formula & symmetry & case & theory & remark & result \\
\hline
Si0.5Ge0.5(100) with Si–OH and Ge–H on every dimer, alternating between the two sides of the row & - & etch step (*Ge)(*GeH)(*Si)Si(OH) + HBr(g) → (*Ge)(*GeH)SiBr(OH) + *SiH (HBr breaking the Si-Si back bond), initial d(Si–O) = 1.66 Å, d(Si–Si) = 2.36 Å, d(Si–Ge) = 2.40 and 2.47 Å at the reacting Si, 2.36 Å bond cleaved, 1.22 nm² supercell & HSE06-D3(BJ)//r²SCAN+rVV10 with a ωB97M-V cluster correction & r2SCAN+rVV10 missed its lab check on barriers; a lower path may exist; one random arrangement of the alloy; other bonds change too & activation energy from the adsorbed state 1.33 eV; saddle-point energy relative to the separated-reactant asymptote 0.87 eV; backward activation energy Ea,b 1.58 eV \\
monoclinic Ga2O3 & - & Fe–H complex (Fe_Ga–H_i), charge +1, spin 5/2, on the Ga site with 6 O at a mean 2.00 Å, about Cs symmetry, nucleus: Ga with 4 O at 1.83 to 1.85 Å, 3.31 Å from the atom with the most spin, mean of 2 alike & DD-PBE0 on HSE06 geometries & the isotropic part lacks core polarization & Fermi contact term for ⁶⁹Ga 5.71 MHz; anisotropic part (A∥ − a_iso)/2 of the ⁶⁹Ga hyperfine interaction 0.84 MHz \\
triclinic ordered Hf0.5Zr0.5O2 & P-1, No. 2 & substitutional Al impurity at the Zr site, ordered phase of the alloy & HSE06 & - & Al–O nearest-neighbour bond length for charge +1 1.81 angstrom; displacement of Al from the lattice site in charge state +1 0.47 angstrom; Al–O nearest-neighbour bond length for charge -1 1.86 angstrom; displacement of Al from the lattice site in charge state -1 0.24 angstrom \\
the gas-phase dissociative ionization e⁻ + Hf(OMe)4(PH3) → Hf(OMe)3(PH3)⁺ + OCH3 + 2 e⁻ & - & - & ωB97M-V//ωB97X-D3(BJ) & not checked against measurements & 0 K thermochemical limit for the reaction 9.49 eV \\
the gas-phase dissociation Si(CH2Ph)(OMe)3⁺ → Si(OMe)3⁺ + CH2Ph & - & - & ωB97M-V//ωB97X-D3(BJ) & not checked against measurements & dissociation energy D_0 1.72 eV \\
cubic ScN & Fm-3m, No. 225 & coherent (111) twin boundary with anions at the boundary plane & r2SCAN & - & expansion normal to the fault plane 0.145 angstrom \\
solid Zn(hmds)2 & - & crystalline molecular solid, P21/c symmetry, primitive-cell Z = 4 & rev-vdW-DF2 & - & mass per unit volume 1.176 g/cm3; unit cell dimension along the unique axis 16.998 angstrom; lowest optical phonon frequency at q = 0 19 cm⁻¹ \\
baddeleyite-type HfO2 & - & Zr–vacancy complex (Zr_Hf–V_O), 3-fold Hf-coordinated O site, mean distance 2.08 Å, total magnetic moment 0 μB for q = +2 and 1 μB for q = +1 & r2SCAN & such barriers missed their lab check, and real ones can be far lower & classical thermal barrier for electron capture from the 1D configuration-coordinate model, starting charge state +2 0.13 eV; Marcus activation energy for electron capture by the defect in charge state +2 0.10 eV \\
bare Mo(110) & - & reaction Mo(CO)6 → Mo(CO)5* + CO* at a full inhibitor layer of benzotriazole (bound by benzotriazole → C6H5N3*; 2.0 per nm²), 1.54 nm² cell, gas at 10 Pa & transition-state theory on r²SCAN+rVV10 & not checked against measurements; a higher saddle may lie on the way; from a constrained structure, not a true saddle; the inhibitors move aside, over an unknown barrier; the product can fall back, so it assumes a further step that takes 1 s; with estimated vibrations & log10(net TOF / s⁻¹) at 150 °C, without competing reactions 4.2; log10(net TOF / s⁻¹) at 250 °C, without competing reactions 4.1; log10(net TOF / s⁻¹) at 350 °C, without competing reactions 1.8 \\
bare Si(001)-2×1 & - & band of the rock of BH2 bonded to Ge (one mode per cell) at the reacting site after the step BH3(g) → BH2* + H* (at neighbouring atoms of two dimers in one row (bare Si and bare Ge)), 2.4 nm² per periodic cell & r²SCAN+rVV10 & not checked against measurements; this method's intensities are noisy on Si and Ge, and weak ones by twofold or more; the product may have lower forms & infrared intensity per cell for polarization perpendicular to the surface 0.2 km/mol \\
AbA-BcB-CbC-stacked MoS2/WS2/MoS2 heterotrilayer (bottom layer first) & - & site letters run upward, cations lowercase and anions uppercase, layers constrained to equal in-plane lattice constants & optB86b-vdW & not checked against measurements & vacuum-aligned VBM (upper-side vacuum) -5.495 eV; conduction-band minimum (CBM) measured from the upper-surface vacuum level -4.421 eV \\
the gas-phase dissociation TeO2Cl → TeOCl + O & - & - & ωB97M-V//ωB97X-D3(BJ) & not checked against measurements & bond cleavage energy at 0 K 2.29 eV \\